Compound; Symmetry; System; Functional; Result
HfVSe2Te2; P2/m, monoclinic; on the lattice of HfZrSe2Te2; r2SCAN+D3(BJ); "avg. NN distance r_NN 2.682 angstrom; average distance from the V site to its 6 nearest neighbors 2.722 angstrom"
TiAgNiAl; F-43m; -; HSE06 hybrid DFT; "DOS near E_F (about ±0.2 eV) 0.368 states/eV per atom; mean carrier speed at the Fermi energy 4.787 10⁵ m/s"